Calculated properties

Q: What does DFT-r2SCAN give for a Zn atom (bonded to 4 O at 1.91 to 2.10 Å) in amorphous In-Ga-Zn-O (In:Ga:Zn = 1:2:1) (quenched structure 6, no defects) (remark: such values missed their lab check; a learned potential made the glass)?
A: The zinc-67 quadrupolar coupling C_Q is 23.5 MHz and the ηQ is 0.57.

Q: What does DFT-r2SCAN give for a Zn atom (bonded to 4 O; 3.84 Å from the defect) at interstitial H (charge +1; as a hydroxyl; nearest metals Ga at 2.4 Å, Zn at 2.6 Å, In at 3.0 Å, Ga at 3.1 Å and Zn at 3.3 Å) in amorphous In-Ga-Zn-O (In:Ga:Zn = 1:3:2) (remark: such values missed their lab check; a learned potential made the glass)?
A: The zinc-67 quadrupolar coupling C_Q is 19.4 MHz and the ηQ is 0.66.

Task: estimate the DFT-r2SCAN result for a Zn atom (bonded to 4 O at 1.91 to 2.06 Å) in amorphous In-Ga-Zn oxide (In:Ga:Zn = 4:1:1) (defect-free, quenched sample 6) (remark: such values missed their lab check; a learned potential made the glass).
Answer: zinc-67 quadrupolar coupling C_Q -18.7 MHz and ηQ 0.73

Q: What does HSE06 on r2SCAN geometries give for a Zn atom (bonded to 4 O; to 5 O without the defect; 2.31 Å from the defect) at an O vacancy with one H 2.2 Å away (charge -1; as H on metal; the missing O was bonded to 1 In, 1 Ga and 2 Zn; the metals nearest to the vacant site are Ga at 1.7 Å, Zn at 1.8 Å, Zn at 2.3 Å, In at 2.4 Å and Zn at 2.9 Å) in amorphous InGaZnO4 (cooled at 3 K/ps) (remark: such values missed their lab check; a learned potential made the glass; metals trap two of the electrons, and in HSE06 such forms are almost never as stable as charge +1)?
A: The zinc-67 quadrupolar coupling C_Q is 22.3 MHz.

Task: estimate the DFT-r2SCAN result for a Zn atom (bonded to 5 O at 1.98 to 2.34 Å) in amorphous In-Ga-Zn-O (In:Ga:Zn = 1:1:4) (quenched structure 5, no defects) (remark: such values missed their lab check; a learned potential made the glass).
Answer: zinc-67 quadrupolar coupling C_Q 28.9 MHz and ηQ 0.48

Q: What does HSE06 on r2SCAN geometries give for a Zn atom (bonded to 4 O at 1.95 to 2.04 Å) in amorphous InZnO_x (In/Zn = 1/1) (quenched structure 5, no defects) (remark: such values missed their lab check; a learned potential made the glass)?
A: The zinc-67 quadrupolar coupling C_Q is 17.7 MHz.

Task: estimate the DFT-r2SCAN result for a Zn atom (bonded to 4 O and 1 H; to 4 O without the defect; 1.95 Å from the defect) at an O vacancy with one H 2.6 Å away (charge -1; as H on metal; the missing O was bonded to 1 Ga and 2 Zn; the metals nearest to the vacant site are Zn at 1.4 Å, Zn at 1.5 Å, Zn at 1.8 Å, Ga at 2.5 Å and Zn at 2.9 Å) in amorphous GaZnO_x (Ga/Zn = 1/5) (remark: such values missed their lab check; a learned potential made the glass; it may ionize in a larger cell; metals trap two of the electrons, and in HSE06 such forms are almost never as stable as charge +1).
Answer: zinc-67 quadrupolar coupling C_Q 15.8 MHz and ηQ 0.51

Q: What does DFT-r2SCAN give for a Zn atom (bonded to 3 O at 1.82 to 2.06 Å) in amorphous In-Ga-Zn-O (In:Ga:Zn = 5:1:6) (quenched structure 5, no defects) (remark: such values missed their lab check; a learned potential made the glass; the sign means little, as η is near 1)?
A: The zinc-67 quadrupolar coupling C_Q is 51.5 MHz and the ηQ is 0.91.

Task: estimate the DFT-r2SCAN result for a Zn atom (bonded to 4 O; 3.80 Å from the defect) at an O vacancy holding one H (charge -1; as H on metal; the missing O was bonded to 1 In, 1 Ga and 2 Zn; nearest metals Zn at 1.5 Å, Ga at 1.7 Å, Zn at 2.0 Å, In at 2.6 Å and Ga at 3.5 Å) in amorphous In-Ga-Zn-O (In:Ga:Zn = 1:3:6) (remark: such values missed their lab check; a learned potential made the glass; metals trap two of the electrons, and in HSE06 such forms are almost never as stable as charge +1).
Answer: zinc-67 quadrupolar coupling C_Q 16.5 MHz and ηQ 0.13

Task: estimate the HSE06 on r2SCAN geometries result for a Zn atom (bonded to 4 O; 2.51 Å from the defect) at interstitial H (charge -1; as a hydroxyl; nearest metals Ga at 2.4 Å, Zn at 2.5 Å, Zn at 2.6 Å, Zn at 2.6 Å and Ga at 2.7 Å) in amorphous GaZnO_x (Ga/Zn = 2/1) (remark: such values missed their lab check; a learned potential made the glass; metals trap two of the electrons; includes a lasting rearrangement of the glass).
Answer: zinc-67 quadrupolar coupling C_Q 23.8 MHz

Task: estimate the DFT-r2SCAN result for a Zn atom (with a share of the trapped electrons; neighbours O at 1.95, 1.95 and 2.02 Å; nearest metal Ga at 2.51 Å; 1.42 Å from the defect) at an O vacancy (charge 0; the missing O was bonded to 1 Ga and 3 Zn; nearest metals Zn at 1.4 Å, Ga at 1.7 Å, Zn at 1.9 Å, Zn at 2.4 Å and Zn at 3.4 Å) in amorphous GaZnO_x (Ga/Zn = 1/2) (remark: such values missed their lab check; a learned potential made the glass).
Answer: zinc-67 quadrupolar coupling C_Q 17.6 MHz and ηQ 0.37

Q: What does DFT-r2SCAN give for a Zn atom (bonded to 4 O; 2.54 Å from the defect) at an O vacancy holding two H (charge +2; as one H on metal and a hydroxyl; the missing O was bonded to 4 Zn; nearest metals Zn at 1.7 Å, Zn at 2.0 Å, Zn at 2.2 Å, Zn at 2.6 Å and In at 3.1 Å) in amorphous InZnO_x (In/Zn = 1/5) (remark: such values missed their lab check; a learned potential made the glass; includes a lasting rearrangement of the glass; the sign means little, as η is near 1)?
A: The zinc-67 quadrupolar coupling C_Q is -23.8 MHz and the ηQ is 0.93.

Task: estimate the DFT-r2SCAN result for a Zn atom (bonded to 4 O at 1.91 to 2.06 Å) in amorphous Ga-Zn oxide (Ga:Zn = 1:1) (defect-free, quenched sample 5) (remark: such values missed their lab check; a learned potential made the glass; the sign means little, as η is near 1).
Answer: zinc-67 quadrupolar coupling C_Q 14.7 MHz and ηQ 0.98

Task: estimate the HSE06 on r2SCAN geometries result for a Zn atom (bonded to 4 O at 1.89 to 2.04 Å) in amorphous InZnO_x (In/Zn = 2/1) (quenched structure 5, no defects) (remark: such values missed their lab check; a learned potential made the glass).
Answer: zinc-67 quadrupolar coupling C_Q 44.0 MHz

Task: estimate the DFT-r2SCAN result for a Zn atom (bonded to 5 O at 1.96 to 2.20 Å) in amorphous In-Ga-Zn-O (In:Ga:Zn = 2:1:2) (quenched structure 7, no defects) (remark: such values missed their lab check; a learned potential made the glass).
Answer: zinc-67 quadrupolar coupling C_Q 10.8 MHz and ηQ 0.88

Q: What does DFT-r2SCAN give for a Zn atom (bonded to 5 O; 3.18 Å from the defect) at an O vacancy holding one H (charge -1; as H on metal; the missing O was bonded to 1 In and 3 Zn; nearest metals Zn at 1.9 Å, Zn at 2.0 Å, Zn at 2.1 Å, In at 2.2 Å and Zn at 3.1 Å) in amorphous In-Zn oxide (In:Zn = 1:3) (remark: such values missed their lab check; a learned potential made the glass; it may ionize in a larger cell; metals trap two of the electrons, and in HSE06 such forms are almost never as stable as charge +1)?
A: The zinc-67 quadrupolar coupling C_Q is 20.4 MHz and the ηQ is 0.47.

Task: estimate the HSE06 on r2SCAN geometries result for a Zn atom (bonded to 3 O; to 4 O without the defect; 2.43 Å from the defect) at interstitial H (charge -1; as a hydroxyl; nearest metals Zn at 2.1 Å, Zn at 2.3 Å, Zn at 2.4 Å, In at 2.5 Å and In at 2.7 Å) in amorphous In-Ga-Zn-O (In:Ga:Zn = 2:1:3) (remark: such values missed their lab check; a learned potential made the glass; the structure isn't a minimum in HSE06; metals trap two of the electrons, and in HSE06 such forms are almost never as stable as charge +1; includes a lasting rearrangement of the glass).
Answer: zinc-67 quadrupolar coupling C_Q -14.5 MHz

Task: estimate the DFT-r2SCAN result for a Zn atom (neighbours O at 1.98, 1.99 and 2.00 Å; H at 1.60 Å; nearest metal Zn at 2.77 Å; 1.6 Å from the defect) at an O vacancy holding two H (charge 0; as two H on metals; the missing O was bonded to 1 Ga and 2 Zn; nearest metals Ga at 1.9 Å, Zn at 1.9 Å, Zn at 2.1 Å, Zn at 3.1 Å and Ga at 3.3 Å) in amorphous In-Ga-Zn-O (In:Ga:Zn = 1:1:2) (remark: such values missed their lab check; a learned potential made the glass; the sign means little, as η is near 1).
Answer: zinc-67 quadrupolar coupling C_Q -16.6 MHz and ηQ 0.91

Q: What does DFT-r2SCAN give for a Zn atom (bonded to 4 O; 2.50 Å from the defect) at interstitial H (charge -1; as a hydroxyl; nearest metals Zn at 2.5 Å, Zn at 2.6 Å, Zn at 2.7 Å, Zn at 2.8 Å and Zn at 2.9 Å) in amorphous InZnO_x (In/Zn = 1/2) (remark: such values missed their lab check; a learned potential made the glass; it may ionize in a larger cell; metals trap two of the electrons, and in HSE06 such forms are almost never as stable as charge +1; includes a lasting rearrangement of the glass)?
A: The zinc-67 quadrupolar coupling C_Q is 25.4 MHz and the ηQ is 0.84.

Task: estimate the HSE06 on r2SCAN geometries result for a Zn atom (bonded to 4 O; 3.63 Å from the defect) at an O vacancy (charge 0; the missing O was bonded to 3 In; nearest metals In at 2.1 Å, In at 2.2 Å, In at 2.8 Å, In at 3.6 Å and In at 3.6 Å) in amorphous In-Ga-Zn-O (In:Ga:Zn = 10:1:1) (remark: such values missed their lab check; a learned potential made the glass; it may ionize in a larger cell; includes a lasting rearrangement of the glass).
Answer: zinc-67 quadrupolar coupling C_Q 26.7 MHz

Task: estimate the DFT-r2SCAN result for a Zn atom (bonded to 3 O and 1 H; to 4 O without the defect; 1.88 Å from the defect) at an O vacancy holding one H (charge -1; as H on metal; the missing O was bonded to 1 In, 2 Ga and 1 Zn; nearest metals Ga at 1.6 Å, Ga at 1.6 Å, Zn at 2.1 Å, In at 2.1 Å and In at 3.7 Å) in amorphous In-Ga-Zn oxide (In:Ga:Zn = 2:1:1) (remark: such values missed their lab check; a learned potential made the glass; it may ionize in a larger cell; metals trap two of the electrons, and in HSE06 such forms are almost never as stable as charge +1).
Answer: zinc-67 quadrupolar coupling C_Q 33.5 MHz and ηQ 0.28

Task: estimate the DFT-r2SCAN result for a Zn atom (bonded to 4 O; 3.31 Å from the defect) at an O vacancy (charge 0; the missing O was bonded to 1 In, 2 Ga and 1 Zn; nearest metals In at 1.6 Å, Ga at 1.6 Å, Ga at 2.7 Å, Zn at 3.1 Å and Ga at 3.2 Å) in amorphous In-Ga-Zn-O (In:Ga:Zn = 3:2:1) (remark: such values missed their lab check; a learned potential made the glass; the structure isn't a minimum in HSE06).
Answer: zinc-67 quadrupolar coupling C_Q 25.9 MHz and ηQ 0.51

Task: estimate the DFT-r2SCAN result for a Zn atom (with a share of the trapped electrons; neighbours O at 1.95, 1.96 and 2.34 Å; nearest metal In at 2.53 Å; 0.93 Å from the defect) at an O vacancy with one H 2.9 Å away (charge -1; as H on metal; the missing O was bonded to 2 In and 2 Ga; the metals nearest to the vacant site are Zn at 0.9 Å, In at 2.2 Å, In at 2.4 Å, Ga at 2.6 Å and Zn at 3.4 Å) in amorphous In-Ga-Zn-O (In:Ga:Zn = 2:3:1) (remark: such values missed their lab check; a learned potential made the glass; metals trap two of the electrons, and in HSE06 such forms are almost never as stable as charge +1; the sign means little, as η is near 1).
Answer: zinc-67 quadrupolar coupling C_Q -31.6 MHz and ηQ 0.97

Q: What does HSE06 on r2SCAN geometries give for a Zn atom (bonded to 4 O; 2.74 Å from the defect) at interstitial H (charge +1; as a hydroxyl; nearest metals Zn at 2.4 Å, In at 2.5 Å, Zn at 2.7 Å, In at 2.8 Å and Ga at 2.8 Å) in amorphous In-Ga-Zn-O (In:Ga:Zn = 3:1:2) (remark: such values missed their lab check; a learned potential made the glass)?
A: The zinc-67 quadrupolar coupling C_Q is 33.1 MHz.